DFT results

rev-vdW-DF2 gives NH2NH on the TMM-covered Ru(0001) surface (2.0 TMM nm⁻²) (1.02 nm² cell, tmm: trimethylenemethane) an adsorbate net charge from Bader charge analysis of -0.29 e, an adsorption-induced work function change of -0.60 eV and a highest harmonic vibrational frequency of the adsorbate of 3358 cm^-1.
rev-vdW-DF2 predicts that Ir(Me-amd)(CO)2 adsorbed on Ir(111) precovered with 1.9 Me-amd per nm² (1.61 nm² cell, Me-amd: N,N'-dimethylacetamidinate) has an adsorbate net charge from Bader charge analysis of -0.60 e, an adsorption-induced work function change of 0.20 eV and a highest harmonic vibrational frequency of the adsorbate of 3028 cm^-1.
rev-vdW-DF2 gives adsorbed CH3 on a NiAl(110) surface terminated by aluminum and nickel and already carrying 2.4 acetylacetonate ligands per square nanometer (1.64 nm² cell, acac: acetylacetonate) an adsorbate net charge from Bader charge analysis of -0.49 e, an adsorption-induced work function change of -0.05 eV and a highest harmonic vibrational frequency of the adsorbate of 3001 cm^-1.
rev-vdW-DF2 predicts that OH* on C6H6-precovered Mo(110), 1.7 C6H6 nm⁻² (slab area 1.75 × 10⁻¹⁴ cm² per cell) has an adsorbate net charge from Bader charge analysis of -0.65 e, an adsorption-induced work function change of -0.14 eV and a highest harmonic vibrational frequency of the adsorbate of 3624 cm^-1.